DFT results

Task: estimate the PW91 result for Mg₃ZnO₄ (space group P4/mmm).
Answer: calculated bandgap 2.70 eV

Q: What does LDA give for K₂TaNbO₆ (space group P4/mmm) (+4.5% [100] uniaxial strain, lateral dimensions fixed)?
A: The elastic strain energy is 31.52 meV/atom and the σ (uniaxial, tension positive) is 16.79 GPa.